compound	case	functional	remark	log10 of the uptake rate ratio of Cu(111) to SiOCH at 150 °C	log10 of the uptake rate ratio of Cu(111) to SiOCH at 250 °C	log10 of the uptake rate ratio of Cu(111) to SiOCH at 350 °C
bare Cu(111) versus methylated amorphous SiO2 (a model of SiOCH), with 2.8 Si-CH3 and 1.4 OH per nm²	initial uptake of RuO4 after the inhibitor butylphosphonic acid (100 Pa; a full layer wherever it stays), precursor partial pressure 10 Pa	transition-state theory on optB88-vdW//r²SCAN+rVV10 (no better than guessing on published processes)	r2SCAN+rVV10 missed its lab check on sticking probabilities; first steps on ideal surfaces, not a film's selectivity; one patch of a glass that a learned potential made; the slab may have a lower form; this approach missed its lab check on selectivity; uptake on Cu(111) may be too low; uptake on SiOCH may be too low	-1.2	-1.1	-0.7